DFT results

Crystal; Theory; Remark; Result
gas-phase reaction Zr(NHiPr)(NMe2)3 → Zr(NH2)(NMe2)3 + propene; CCSD(T)//PBE0-D3(BJ); not checked against measurements; heat of reaction at 298 K (ΔH, negative if exothermic) 70.0 kJ/mol
the gas-phase reaction Al(CH3CH(CH2)CH3)2(N(CH3)2) → Al(CH3CH(CH2)CH3)2 + N(CH3)2; RPBE//PBE0-D3(BJ); not checked against measurements; ΔH_rxn at 298 K 328.3 kJ/mol